Computed values

crystal	system	method	remark	in-plane polar displacement of cations relative to anions at the film centre (magnitude) [angstrom]	size of the out-of-plane polar shift between the cation and anion sublattices in the middle of the film [angstrom]
a free-standing (011) film of 5 cation layers cut from monoclinic (P21/c) Hf0.5Zr0.5O2	Hf and Zr in alternate planes, bare	r²SCAN+rVV10	not checked against measurements	0.019	0.009
antipolar Pbca ZrO$_2$ (100) slab in vacuum (4 cation layers)	indexed on a 10.1 × 5.3 × 5.1 Å cell, bare	r²SCAN+rVV10	not checked against measurements	0.022	0.000
isolated slab with 8 metal-atom layers built from bulk P42/nmc HfO$_2$ in the (112) orientation	indexed on a 3.6 × 3.6 × 5.2 Å cell, with 3 HF taken up on each face per 36 Å² cell	r²SCAN+rVV10	not checked against measurements; it may have no barrier to the lower form; only metastable	0.027	0.000
a free-standing (110) film of 10 cation layers cut from anatase (I41/amd) TiO2	bare	r²SCAN+rVV10	not checked against measurements	0.023	0.000
freestanding GaN thin film with (110) surfaces and 12 cation layers derived from the Fm-3m rocksalt structure	bare	r²SCAN+rVV10	not checked against measurements; it may have no barrier to the lower form; only metastable	0.050	0.000